Calculated properties

## SrEuP<sub>2</sub>O<sub>6</sub> (space group #156)
r2SCAN results
remark: the magnetic order is undecided
magnetic moment: 0.7 μB/atom

## Pb<sub>2</sub>Ru<sub>2</sub>O<sub>7</sub> (space group #13)
r2SCAN results
magnetic moment: 0.0 μB/atom